Formula	Space group	Method	Remark	Conduction-band effective mass [m0]
AuCsH₃	I4/mmm	optPBE-vdW	doubtful	0.42
Zr₂Lu₂O₇	C2/m	GGA-PBEsol	-	0.49
Pb₂TlCsCl₆	R3	GGA-PBEsol	-	0.79
PbMg₂SiPAs₃	P1	GGA-PBEsol	-	0.31
InTlBr₃	R3	GGA-PBEsol	-	0.38
KBiSn2O6	P4mm	HSE	-	0.28
MgBaTe₂	R3m	TASK	-	0.52
Cs2AgRhCl6	P-3m1	vdW-DF3-opt2	doubtful	1.33
YFrS₂	P6₃/mmc	r²SCAN	-	0.49
TiSrLi₂O₄	I4̄2m	r2SCAN+SOC	-	2.89
LuRbO₂	P6₃/mmc	TASK	-	0.60
ordered Mg₀.₂Zn₀.₈S₀.₆Te₀.₄	R3m	GGA-PBEsol	doubtful: the gap is so narrow that the bands may be inverted	0.13